DFT results

## β-ZrF<sub>4</sub>(-111) surface, ligand transfer F* + HCOOH → HCOO* + HF, which hands HCOO to a top Zr atom (originally bonded to 6 F), simulation cell with a 1.80 nm² cross-section parallel to the surface
r²SCAN+rVV10 results
ZPE correction to the adsorption energy before reaction: 0.08 eV

## F-covered 4H-SiC(000-1) with one adatom bound to each topmost C, etch step (*Si)3CF + H(g) → (*Si)2CHF + *Si• (H• breaking the C-Si back bond, from the C side), computational cell spanning 0.98 nm² in the surface plane
r²SCAN+rVV10 results
remark: on the hexagonally stacked one of this polytype's two terraces
zero-point energy correction to the adsorption energy prior to reaction: 0.02 eV
ZPE correction to the reaction energy (separated reactants → product): 0.26 eV

## (110)-oriented rutile SnO<sub>2</sub> with a bare surface, ligand transfer O* + TiF4 → O-TiF3* + F*, which hands F to a top Sn atom (originally bonded to 5 O), simulation cell with a 1.29 nm² cross-section parallel to the surface
r²SCAN+rVV10 results
remark: sensitive to the slab's thickness
ZPE correction to the adsorption energy before reaction: 0.04 eV
zero-point energy correction to the reaction energy, from separated reactants to product: 0.03 eV

## hydroxylated α-Al<sub>2</sub>O<sub>3</sub>(0001) surface with 15.3 nm⁻² of bridging OH, reaction O-H* + Ta(OEt)5 → O-Ta(OEt)4* + EtOH (first ligand exchange), calculated in a cell of 1.37 square nanometers
r²SCAN+rVV10 results
ZPE correction to the pre-reaction adsorption energy: -0.03 eV
ΔE<sub>ZPE</sub> of reaction, separated products minus separated reactants: -0.03 eV

## hydroxylated wurtzite-phase ZnO(0001) surface, with 5.6 bridging OH per nm², reaction O-H* + BCl3 → O-BCl2* + HCl (first ligand exchange), calculated in a cell of 1.08 square nanometers
r²SCAN+rVV10 results
remark: includes a rearrangement of the surface; other bonds change too; the polar slab has an unscreened field
ZPE correction to the pre-reaction adsorption energy: 0.07 eV

## GaP(110) at zero adsorbate coverage, etch step *GaCl + HCl(g) → *GaCl-Cl + H (on 1 P), where Cl is shared with Ga (HCl splitting its H-Cl bond; once the site has reacted with 1 HCl), simulation cell with a 1.25 nm² cross-section parallel to the surface
r²SCAN+rVV10 results
ZPE correction to the adsorption energy before reaction: 0.04 eV
zero-point energy correction to the reaction energy, from separated reactants to product: 0.08 eV

## (111)-oriented germanium in which every top surface atom carries one Br atom, etch step (*Ge)3GeBr + HF(g) → (*Ge)2GeBrF + *GeH (HF breaking the Ge-Ge back bond), computational cell spanning 1.25 nm² in the surface plane
r²SCAN+rVV10 results
zero-point energy correction to the adsorption energy prior to reaction: 0.03 eV

## β-Si<sub>3</sub>N<sub>4</sub>(10-10) surface without terminating groups, etch step SF6(g) → F (on 1 Si) + SF5 (near the surface, with no covalent bond to it), with the surface's N-Si and N-Si parted (SF6 breaking its S-F bond), computational cell spanning 1.32 nm² in the surface plane
r²SCAN+rVV10 results
zero-point energy correction to the adsorption energy prior to reaction: 0.01 eV
ZPE correction to the reaction energy (separated reactants → product): -0.08 eV

## dimerized Si<sub>0.5</sub>Ge<sub>0.5</sub>(100)-(2×1) with all dimer atoms singly capped by fluorine, etch step (*Ge)(*Si)SiF2 + F2(g) → (*Ge)SiF3 + *SiF (F2 breaking the Si-Si back bond; once the site has reacted with 1 F2), Si site (starting bonds F 1.59, F 1.59, Si 2.34, Ge 2.38 Å) whose 2.34 Å bond is broken, cell area 1.22 nm²
r²SCAN+rVV10 results
remark: one random arrangement of the alloy
zero-point energy correction to the adsorption energy prior to reaction: 0.02 eV
ZPE correction to the reaction energy (separated reactants → product): 0.09 eV